Calculated properties

gaseous NbF5(NH3), name: amminepentafluoroniobium by binary-encounter-Bethe (BEB) theory on Hartree-Fock orbitals with an ωB97M-V threshold (remark: not checked against measurements; Hartree-Fock's electronic state may differ from DFT's) => electron-impact ionization rate constant (Maxwellian EEDF, T_e = 2 eV) 1.8e-17 m³/s, electron-impact ionization rate constant (Maxwellian EEDF, T_e = 3 eV) 3.2e-16 m³/s, electron-impact ionization rate constant (Maxwellian EEDF, T_e = 5 eV) 4.2e-15 m³/s, electron-impact ionization rate constant (Maxwellian EEDF, T_e = 10 eV) 3.8e-14 m³/s
WC (P-6m2), Na dissolved, Δμ_i ≤ 0 and vacancy E_f ≥ 0 as the only bounds on the rich limits, no limits from other compounds by RPBE on r2SCAN geometries (remark: not checked against measurements) => equilibrium interstitial diffusion activation energy Q in the W-rich limit, measured from its lowest-energy site 7.08 eV, equilibrium interstitial diffusion activation energy Q in the C-rich limit, measured from its lowest-energy site 7.49 eV
amorphous InGaZnO4, O atom (bonded to 1 In, 1 Ga and 2 Zn; 3.96 Å from the defect) at an O vacancy holding one H (charge -1; as H on metal; the missing O was bonded to 3 In and 1 Ga; nearest metals In at 2.1 Å, In at 2.3 Å, Ga at 2.4 Å, In at 2.6 Å and Ga at 3.7 Å) by r²SCAN (remark: not checked against measurements; a learned potential made the glass; metals trap two of the electrons, and in HSE06 such forms are almost never as stable as charge +1; without the cell's charged background, about 0.2 eV higher per unit of positive charge; with the core hole its sign may differ) => initial-state O 1s core-level shift (CLS) from the mean O binding energy in the defect-free film -0.23 eV, defect-induced initial-state shift in the O 1s binding energy of the same atom 0.04 eV
amorphous phase of In-Ga-Zn-O with 3:1:2 cation stoichiometry, Ga atom (bonded to 5 O; to 4 O without the defect; 3.71 Å from the defect) at interstitial H (charge -1; as H on metal; nearest metals In at 1.7 Å, Ga at 1.9 Å, Zn at 2.9 Å, Ga at 3.0 Å and Ga at 3.2 Å) by r²SCAN (remark: not checked against measurements; a learned potential made the glass; usually not the lowest form at this charge; without the cell's charged background, about 0.2 eV higher per unit of positive charge; with the core hole its sign may differ) => initial-state Ga 1s core-level shift (CLS) from the mean Ga binding energy in the defect-free film 0.05 eV, defect-induced initial-state shift in the Ga 1s binding energy of the same atom -0.31 eV
polar orthorhombic (Pca21) ZrO2 with Y on 6.25% of the cation sites and compensating vacancies on 1.56% of the O sites, (111) film at -3% biaxial strain, one quasi-random Zr30Y2O63 cell by GGA-PBEsol (remark: not checked against measurements) => a-axis lattice parameter 5.192 Å, b-axis length 5.021 Å, c-axis lattice constant 5.072 Å
free pair of neutral selenium and yttrium atoms, lowest state found, repulsive part of V(R), classical collision of moving Se with stationary Y, lab-frame projectile energy by scalar-relativistic r2SCAN (remark: not checked against measurements) => nuclear stopping power per unit atomic number density at 189 eV 442 eV Å², nuclear stopping power per unit atomic number density at 566 eV 805 eV Å², nuclear stopping power per unit atomic number density at 1888 eV 1410 eV Å², nuclear stopping power per unit atomic number density at 5665 eV 2240 eV Å²
Ru dissolved interstitially in low-k organosilicate glass (SiCOH) with two CH3 groups for every three Si, average of the lowest-energy sites of the cells by HSE06 on r2SCAN geometries (remark: not checked against measurements; the glass is a bond-switching model) => (2+/1+) double donor level above the valence band 1.63 eV, (1+/0) donor level above the valence band 3.41 eV, (0/1−) acceptor level above the valence band 5.53 eV
Si–N bond cleavage in Si(NHSiH3)2(OH)-NHSiH3 (silicon nitride cluster model) via acid hydrolysis with aqueous H3O⁺, 3 additional explicit H₂O, etchant at 1 mol L⁻¹, associative reaction path by PBE0-D3(BJ)/SMD//B3LYP-D4 (remark: this method missed its lab check; ωB97M-V's Si-N barriers are far below those from measured etch rates) => activation free energy at 25 °C (largest rise from the reactants or any earlier minimum) 54.7 kJ/mol, log10(k_Eyring/s⁻¹) per bond at 25 °C with 1 mol/L etchant 3.2
amorphous phase of In-Ga-Zn-O with 4:2:3 cation stoichiometry, Zn atom (neighbours O at 1.92, 1.99 and 2.00 Å; H at 1.58 Å; nearest metal In at 3.02 Å; 1.58 Å from the defect) at an O vacancy holding one H (charge -1; as H on metal; the missing O was bonded to 1 In, 1 Ga and 2 Zn; nearest metals Zn at 1.6 Å, In at 2.0 Å, In at 2.2 Å, Zn at 2.3 Å and Ga at 3.0 Å) by r2SCAN ΔSCF (remark: not checked against measurements; a learned potential made the glass; it may ionize in a larger cell; metals trap two of the electrons, and in HSE06 such forms are almost never as stable as charge +1; without the cell's charged background, about 0.2 eV higher per unit of positive charge) => zinc 2p core-level binding energy minus its mean value in the film without defects -0.08 eV
amorphous phase of In-Ga-Zn-O with 4:1:1 cation stoichiometry, O atom (bonded to 3 In and 1 Zn at 1.97 to 2.43 Å), melt-quench model no. 1, without defects by LAK on r2SCAN geometries (remark: such values missed their lab check; a learned potential made the glass) => ¹⁷O C_Q 1.44 MHz
alpha-Al2O3, Y incorporated on the Al sublattice, N_defect = 1E+20 cm-3, zero defect charge by HSE06 (partly with r2SCAN force constants) + T-matrix and Boltzmann transport (remark: the same calculation in r2SCAN missed its lab check) => mean phonon-defect scattering rate τ⁻¹ at a frequency of 2 THz 1.4 ns⁻¹, mean phonon-defect scattering rate τ⁻¹ at a frequency of 3 THz 19 ns⁻¹, mean phonon-defect scattering rate τ⁻¹ at a frequency of 4 THz 230 ns⁻¹, mean phonon-defect scattering rate τ⁻¹ at a frequency of 6 THz 140 ns⁻¹, mean phonon-defect scattering rate τ⁻¹ at a frequency of 8 THz 120 ns⁻¹, mean phonon-defect scattering rate τ⁻¹ at a frequency of 12 THz 160 ns⁻¹
cobalt-doped Hf0.5Zr0.5O2, antipolar orthorhombic phase (Pbca), 6.25% of cation sites doped, 3.12% of oxygen sites vacant as compensation, 0 GPa, Hf15Zr15Co2O62 quasirandom supercell, single configuration by HSE06 on r2SCAN+rVV10 geometries (remark: not checked against measurements) => E_HOMO − E_HOMO(polar Pca2_1 phase), anion-aligned -0.42 eV, ΔE_CBM vs polar Pca21 phase (anion alignment) -0.18 eV
hydroxylated monoclinic ZrO2(-111) facet bearing 4.5 bridging OH groups per square nanometer, reaction O-H* + Mo(NtBu)2(NMe2)2 → O-Mo(NtBu)2(NMe2)* + HNMe2 (Mo(NtBu)2(NMe2)2 = bis(tert-butylimido)bis(dimethylamido)molybdenum), at a gas pressure of 10 Pa, in a 1.33 nm² simulation cell by transition-state theory on ωB97M-V//r2SCAN+rVV10 (remark: r2SCAN+rVV10 missed its lab check on sticking probabilities; a lower path may exist; includes a rearrangement of the surface) => Arrhenius activation energy referenced to the adsorbed state at 250 °C 0.85 eV, lg(k/s⁻¹) for the reaction starting from the adsorbed state, 250 °C 5.0
clean Ru(0001) vs. amorphous HfO2 with 6.7 OH/nm², initial uptake of HfCl4 after the inhibitor C6H6 (100 Pa; a full layer wherever it stays), gas-phase precursor at a pressure of 10 Pa by transition-state theory on optB88-vdW//r2SCAN+rVV10 (no better than guessing on published processes) (remark: r2SCAN+rVV10 missed its lab check on sticking probabilities; first steps on ideal surfaces, not a film's selectivity; one patch of a glass that a learned potential made; the limits are for a further step that takes 1 s or no time; this approach missed its lab check on selectivity; uptake on HfO2 may be too high; uptake on Ru(0001) is rough) => lower bound on log10 of the ratio of uptake rates, Ru(0001) to HfO2, at 150 °C -18.7, upper bound of log_10(r_Ru(0001)/r_HfO2), r = uptake rate, at 150 °C -10.9
TiSi2 (Fddd), Al diffusing by the vacancy mechanism, substitutional on the Si site, paired with V_Si, lattice parameters a < b < c by optB86b-vdW on r2SCAN geometries (remark: the same calculation in r2SCAN missed its lab check) => E_a for diffusion at constant c_v 0.64 eV
amorphous GaZnO_x (Ga/Zn = 1/1), O vacancy (charge +2) by r²SCAN (remark: not checked against measurements; a learned potential made the glass; without the cell's charged background, about 0.2 eV higher per unit of positive charge; with the core hole its sign may differ; some sites include a lasting rearrangement of the glass) => initial-state O 1s BE shift (avg. over O within 4 Å of the defect vs. same atoms without it, avg. of 8 sites) 0.27 eV, initial-state O 1s core-electron binding energy shift (ΔCEBE) from the same atoms in the defect-free host, averaged over O within 4 Å of the defect, minimum of 8 sites sampled 0.09 eV, initial-state O 1s core-level shift (CLS) in binding energy, averaged over O within a 4 Å radius of the defect versus the same atoms in the pristine host, highest among 8 defect sites 0.57 eV